Calculated properties

formula  symmetry  system  functional  remark  result
zinc-blende GaAs  F-43m  Zr on Ga's site, charge +1, no free-carrier scattering, 1e20 defects/cm³  PBEsol (partly with r2SCAN force constants) + T-matrix and Boltzmann transport  the same calculation in r2SCAN missed its lab check on dopants that give free carriers; the defect's scattering is probably a little low; from a small supercell, whose images affect the defect strongly  mean phonon-defect scattering rate from the force-constant change alone (0.5 THz) 0.16 ns⁻¹; mean phonon-defect scattering rate from the force-constant change alone (1 THz) 3.9 ns⁻¹; mean phonon-defect scattering rate from the force-constant change alone (1.5 THz) 53 ns⁻¹; mean phonon-defect scattering rate from the force-constant change alone (2 THz) 95 ns⁻¹; mean phonon-defect scattering rate from the force-constant change alone (3 THz) 44 ns⁻¹; mean phonon-defect scattering rate from the force-constant change alone (4 THz) 8.3 ns⁻¹
wurtzite InN  No. 186  Mg substituting for In (Mg_In), 1×10²⁰ cm⁻³ of defects in the -1 charge state, neglecting phonon-carrier scattering  r2SCAN + T-matrix and Boltzmann transport  this method missed its lab check on dopants that give free carriers; the defect's scattering is probably a little low  mean phonon-defect scattering rate from the force-constant change alone (0.5 THz) 0.0017 ns⁻¹; mean phonon-defect scattering rate from the force-constant change alone (1 THz) 0.037 ns⁻¹; mean phonon-defect scattering rate from the force-constant change alone (1.5 THz) 0.22 ns⁻¹; mean phonon-defect scattering rate from the force-constant change alone (2 THz) 0.81 ns⁻¹; mean phonon-defect scattering rate from the force-constant change alone (3 THz) 10 ns⁻¹; mean phonon-defect scattering rate from the force-constant change alone (4 THz) 6.8 ns⁻¹
diamond-cubic Ge  -  substitutional In atom (In_Ge), 1×10²⁰ cm⁻³ of defects in the -1 charge state, neglecting phonon-carrier scattering  HSE06 (partly with r2SCAN force constants) + T-matrix and Boltzmann transport  the same calculation in r2SCAN missed its lab check on dopants that give free carriers  mean phonon-defect scattering rate from the force-constant change alone (0.5 THz) 0.011 ns⁻¹; mean phonon-defect scattering rate from the force-constant change alone (1 THz) 0.20 ns⁻¹; mean phonon-defect scattering rate from the force-constant change alone (1.5 THz) 1.7 ns⁻¹; mean phonon-defect scattering rate from the force-constant change alone (2 THz) 40 ns⁻¹; mean phonon-defect scattering rate from the force-constant change alone (3 THz) 30 ns⁻¹; mean phonon-defect scattering rate from the force-constant change alone (4 THz) 7.6 ns⁻¹
AlSb  F-43m  Ge on Al's site, charge +1, no free-carrier scattering, 1e20 defects/cm³  PBEsol (partly with r2SCAN force constants) + T-matrix and Boltzmann transport  the same calculation in r2SCAN missed its lab check on dopants that give free carriers; the defect's scattering is probably a little low  mean phonon-defect scattering rate from the force-constant change alone (0.5 THz) 0.0045 ns⁻¹; mean phonon-defect scattering rate from the force-constant change alone (1 THz) 0.14 ns⁻¹; mean phonon-defect scattering rate from the force-constant change alone (1.5 THz) 5.2 ns⁻¹; mean phonon-defect scattering rate from the force-constant change alone (2 THz) 17 ns⁻¹; mean phonon-defect scattering rate from the force-constant change alone (3 THz) 5.1 ns⁻¹
C  No. 227  substitutional O atom (O_C), net charge +1, 1 unpaired e⁻, 1E20 defects/cc, free-carrier scattering omitted  PBEsol (partly with r2SCAN force constants) + T-matrix and Boltzmann transport  the same calculation in r2SCAN missed its lab check on dopants that give free carriers; leaves out scattering by the defect's spin or reorientation; from a small supercell, whose images affect the defect strongly  mean phonon-defect scattering rate from the force-constant change alone (4 THz) 0.22 ns⁻¹; mean phonon-defect scattering rate from the force-constant change alone (6 THz) 1.2 ns⁻¹; mean phonon-defect scattering rate from the force-constant change alone (8 THz) 4.6 ns⁻¹; mean phonon-defect scattering rate from the force-constant change alone (12 THz) 40 ns⁻¹; mean phonon-defect scattering rate from the force-constant change alone (16 THz) 130 ns⁻¹; mean phonon-defect scattering rate from the force-constant change alone (24 THz) 100 ns⁻¹
beta-SiC  -  Ni substituting for C (Ni_C), neutral charge state, defect density 1×10²⁰ cm⁻³  HSE06 (partly with r2SCAN force constants) + T-matrix and Boltzmann transport  the same calculation in r2SCAN missed its lab check; from a small supercell, whose images affect the defect strongly  mean phonon-defect scattering rate from the force-constant change alone (2 THz) 7.7 ns⁻¹; mean phonon-defect scattering rate from the force-constant change alone (3 THz) 250 ns⁻¹; mean phonon-defect scattering rate from the force-constant change alone (4 THz) 210 ns⁻¹; mean phonon-defect scattering rate from the force-constant change alone (6 THz) 280 ns⁻¹; mean phonon-defect scattering rate from the force-constant change alone (8 THz) 190 ns⁻¹; mean phonon-defect scattering rate from the force-constant change alone (12 THz) 130 ns⁻¹
m-HfO₂  -  Li substituting for Hf (Li_Hf), 1×10²⁰ cm⁻³ of defects in the -3 charge state, neglecting phonon-carrier scattering  r2SCAN + T-matrix and Boltzmann transport  this method missed its lab check on dopants that give free carriers; the defect's scattering is probably a little low; the host's anharmonic force constants fit less well than usual; rough, as an atom is too loosely held to be harmonic  mean phonon-defect scattering rate from the force-constant change alone (1.5 THz) 55 ns⁻¹; mean phonon-defect scattering rate from the force-constant change alone (2 THz) 70 ns⁻¹; mean phonon-defect scattering rate from the force-constant change alone (3 THz) 90 ns⁻¹; mean phonon-defect scattering rate from the force-constant change alone (4 THz) 87 ns⁻¹; mean phonon-defect scattering rate from the force-constant change alone (6 THz) 110 ns⁻¹; mean phonon-defect scattering rate from the force-constant change alone (8 THz) 110 ns⁻¹
beta-Si₃N₄  -  O interstitial (Oᵢ), 1×10²⁰ cm⁻³ of defects in the -2 charge state, neglecting phonon-carrier scattering  r2SCAN + T-matrix and Boltzmann transport  this method missed its lab check on dopants that give free carriers; the defect's scattering is probably a little low; this method makes the pure crystal's conductivity far too high  mean phonon-defect scattering rate from the force-constant change alone (2 THz) 0.32 ns⁻¹; mean phonon-defect scattering rate from the force-constant change alone (3 THz) 4.9 ns⁻¹; mean phonon-defect scattering rate from the force-constant change alone (4 THz) 5.5 ns⁻¹; mean phonon-defect scattering rate from the force-constant change alone (6 THz) 48 ns⁻¹; mean phonon-defect scattering rate from the force-constant change alone (8 THz) 110 ns⁻¹; mean phonon-defect scattering rate from the force-constant change alone (12 THz) 130 ns⁻¹
bixbyite In2O3  Ia-3  interstitial Cu, charge +1, no free-carrier scattering, 1e20 defects/cm³  HSE06 (partly with r2SCAN force constants) + T-matrix and Boltzmann transport  the same calculation in r2SCAN missed its lab check on dopants that give free carriers; the defect's scattering is probably a little low  mean phonon-defect scattering rate from the force-constant change alone (0.5 THz) 0.35 ns⁻¹; mean phonon-defect scattering rate from the force-constant change alone (1 THz) 8.0 ns⁻¹; mean phonon-defect scattering rate from the force-constant change alone (1.5 THz) 77 ns⁻¹; mean phonon-defect scattering rate from the force-constant change alone (2 THz) 200 ns⁻¹; mean phonon-defect scattering rate from the force-constant change alone (3 THz) 99 ns⁻¹; mean phonon-defect scattering rate from the force-constant change alone (4 THz) 72 ns⁻¹
diamond cubic Si  -  Pt interstitial (Ptᵢ), neutral charge state, defect density 1×10²⁰ cm⁻³  PBEsol (partly with r2SCAN force constants) + T-matrix and Boltzmann transport  the same calculation in r2SCAN missed its lab check; from a small supercell, whose images affect the defect strongly; rough, as an atom is too loosely held to be harmonic; rough, as it relaxed to another structure than r2SCAN's; that move may be an artifact of one k-point; rough, as its distortion may be an artifact of one k-point  mean phonon-defect scattering rate from the force-constant change alone (1 THz) 0.051 ns⁻¹; mean phonon-defect scattering rate from the force-constant change alone (1.5 THz) 0.30 ns⁻¹; mean phonon-defect scattering rate from the force-constant change alone (2 THz) 1.2 ns⁻¹; mean phonon-defect scattering rate from the force-constant change alone (3 THz) 60 ns⁻¹; mean phonon-defect scattering rate from the force-constant change alone (4 THz) 110 ns⁻¹; mean phonon-defect scattering rate from the force-constant change alone (6 THz) 130 ns⁻¹
cubic BN  -  C substituting for N (C_N), 1×10²⁰ cm⁻³ of defects in the -1 charge state, neglecting phonon-carrier scattering  PBEsol (partly with r2SCAN force constants) + T-matrix and Boltzmann transport  the same calculation in r2SCAN missed its lab check on dopants that give free carriers; the defect's scattering is probably a little low  mean phonon-defect scattering rate from the force-constant change alone (3 THz) 0.0011 ns⁻¹; mean phonon-defect scattering rate from the force-constant change alone (4 THz) 0.0043 ns⁻¹; mean phonon-defect scattering rate from the force-constant change alone (6 THz) 0.027 ns⁻¹; mean phonon-defect scattering rate from the force-constant change alone (8 THz) 0.095 ns⁻¹; mean phonon-defect scattering rate from the force-constant change alone (12 THz) 0.56 ns⁻¹; mean phonon-defect scattering rate from the force-constant change alone (16 THz) 2.9 ns⁻¹
zinc-blende Ge₀.₅Si₀.₅  -  Co substituting for Ge (Co_Ge), ordered approximant, net defect charge -1 e, 1×10²⁶ defects/m³, e-ph scattering omitted  r2SCAN + T-matrix and Boltzmann transport  this method missed its lab check on dopants that give free carriers; rough, as its electronic state depends on the k-points; the real, disordered material conducts heat much less well; rough, as its distortion may be an artifact of one k-point  mean phonon-defect scattering rate from the force-constant change alone (0.5 THz) 0.15 ns⁻¹; mean phonon-defect scattering rate from the force-constant change alone (1 THz) 3.4 ns⁻¹; mean phonon-defect scattering rate from the force-constant change alone (1.5 THz) 38 ns⁻¹; mean phonon-defect scattering rate from the force-constant change alone (2 THz) 200 ns⁻¹; mean phonon-defect scattering rate from the force-constant change alone (3 THz) 64 ns⁻¹; mean phonon-defect scattering rate from the force-constant change alone (4 THz) 61 ns⁻¹
α-Al₂O₃  No. 167  Au substituting for Al (Au_Al), defect charge -2, Au in a relaxed off-site position, scattering by free carriers excluded, 1e20 defects per cm³  PBEsol (partly with r2SCAN force constants) + T-matrix and Boltzmann transport  the same calculation in r2SCAN missed its lab check on dopants that give free carriers; the defect's scattering is probably a little low  mean phonon-defect scattering rate from the force-constant change alone (2 THz) 1.8 ns⁻¹; mean phonon-defect scattering rate from the force-constant change alone (3 THz) 9.6 ns⁻¹; mean phonon-defect scattering rate from the force-constant change alone (4 THz) 44 ns⁻¹; mean phonon-defect scattering rate from the force-constant change alone (6 THz) 250 ns⁻¹; mean phonon-defect scattering rate from the force-constant change alone (8 THz) 200 ns⁻¹; mean phonon-defect scattering rate from the force-constant change alone (12 THz) 230 ns⁻¹
ZnInGaO₄  No. 160  Nb substituting for Ga (Nb_Ga), ordered approximant, net defect charge +2 e, 1×10²⁶ defects/m³, e-ph scattering omitted  HSE06 (partly with r2SCAN force constants) + T-matrix and Boltzmann transport  the same calculation in r2SCAN missed its lab check on dopants that give free carriers; the defect's scattering is probably a little low; the real, disordered material conducts heat much less well  mean phonon-defect scattering rate from the force-constant change alone (0.5 THz) 0.010 ns⁻¹; mean phonon-defect scattering rate from the force-constant change alone (1 THz) 0.15 ns⁻¹; mean phonon-defect scattering rate from the force-constant change alone (1.5 THz) 0.73 ns⁻¹; mean phonon-defect scattering rate from the force-constant change alone (2 THz) 2.5 ns⁻¹; mean phonon-defect scattering rate from the force-constant change alone (3 THz) 40 ns⁻¹; mean phonon-defect scattering rate from the force-constant change alone (4 THz) 53 ns⁻¹
wurtzite AlN  No. 186  As substituting for Al (As_Al), defect charge -2, As in a relaxed off-site position, scattering by free carriers excluded, 1e20 defects per cm³  PBEsol (partly with r2SCAN force constants) + T-matrix and Boltzmann transport  the same calculation in r2SCAN missed its lab check on dopants that give free carriers; the defect's scattering is probably a little low; from a small supercell, whose images affect the defect strongly  mean phonon-defect scattering rate from the force-constant change alone (2 THz) 4.2 ns⁻¹; mean phonon-defect scattering rate from the force-constant change alone (3 THz) 75 ns⁻¹; mean phonon-defect scattering rate from the force-constant change alone (4 THz) 140 ns⁻¹; mean phonon-defect scattering rate from the force-constant change alone (6 THz) 190 ns⁻¹; mean phonon-defect scattering rate from the force-constant change alone (8 THz) 190 ns⁻¹; mean phonon-defect scattering rate from the force-constant change alone (12 THz) 150 ns⁻¹
hexagonal GaN  -  Br substituting for N (Br_N), 1×10²⁰ cm⁻³ of defects in the +2 charge state, neglecting phonon-carrier scattering  HSE06 (partly with r2SCAN force constants) + T-matrix and Boltzmann transport  the same calculation in r2SCAN missed its lab check on dopants that give free carriers; the defect's scattering is probably a little low  mean phonon-defect scattering rate from the force-constant change alone (1 THz) 0.054 ns⁻¹; mean phonon-defect scattering rate from the force-constant change alone (1.5 THz) 0.31 ns⁻¹; mean phonon-defect scattering rate from the force-constant change alone (2 THz) 1.2 ns⁻¹; mean phonon-defect scattering rate from the force-constant change alone (3 THz) 49 ns⁻¹; mean phonon-defect scattering rate from the force-constant change alone (4 THz) 94 ns⁻¹; mean phonon-defect scattering rate from the force-constant change alone (6 THz) 83 ns⁻¹